According to transition-state theory on optB88-vdW//r²SCAN+rVV10 (no better than guessing on published processes), the initial uptake of RuO4 after the inhibitor pyrrole (100 Pa; a layer with a one-molecule gap in each cell wherever it stays) on clean TiN(100) vs. a-SiO2 with 4.1 OH/nm² (precursor partial pressure 10 Pa) (remark: r2SCAN+rVV10 missed its lab check on sticking probabilities; first steps on ideal surfaces, not a film's selectivity; one patch of a glass that a learned potential made; the limits are for a further step that takes 1 s or no time; the slab has a lower form; this approach missed its lab check on selectivity; uptake on SiO2 is rough; uptake on TiN(100) may be too high) has a lower limit of log10 of the uptake rate on TiN(100) over that on SiO2 (150 °C) of 10.1, a lower limit of log10 of the uptake rate on TiN(100) over that on SiO2 (250 °C) of 9.0, a lower limit of log10 of the uptake rate on TiN(100) over that on SiO2 (350 °C) of 8.2, a upper limit of log10 of the uptake rate on TiN(100) over that on SiO2 (150 °C) of 22.2, a upper limit of log10 of the uptake rate on TiN(100) over that on SiO2 (250 °C) of 21.1 and a upper limit of log10 of the uptake rate on TiN(100) over that on SiO2 (350 °C) of 20.3.